{"formula": "a-InGaZnO₄", "case": "O atom (bonded to 1 In, 1 Ga and 1 Zn; to 1 In, 1 Ga and 2 Zn without the defect; 3.11 Å from the defect) at interstitial H (charge -1; as a hydroxyl; nearest metals Zn at 2.2 Å, Zn at 2.4 Å, In at 2.8 Å, Ga at 2.9 Å and Zn at 3.1 Å)", "xc": "LAK on r2SCAN geometries", "remark": "such values missed their lab check; a learned potential made the glass; metals trap two of the electrons, and in HSE06 such forms are almost never as stable as charge +1; includes a lasting rearrangement of the glass", "¹⁷O quadrupole coupling constant (C_Q) [MHz]": 4.62}